DFT results

r2SCAN gives Ca3Rh9Sn3Si2 (space group P-62m) an optical reflectivity R at 450 nm of 50 %, an optical reflectivity R at 550 nm of 52 %, an optical reflectivity R at 633 nm of 52 % and an optical reflectivity R at 650 nm of 52 %.
r2SCAN+rVV10 gives monoclinic ZnF2·2H2O (space group C2/m, No. 12) a b-axis electron effective mass of 0.44 m_e, an electron effective mass me* at 28° to [101] of 0.48 m_e and an electron effective mass me* at 10° to [10−1] of 0.52 m_e.